Computed values

[RPBE] Mo at a Cu site of the [001] Σ5 (310) symmetric tilt grain boundary in θ-CuAl2, one solute atom per 0.91 nm² (remark: not checked against measurements; a lower, rearranged form isn't counted; may depend strongly on the coverage): segregation energy at the most stable site, relative to a substitutional site in bulk CuAl2 (negative = favorable segregation) = -0.05 eV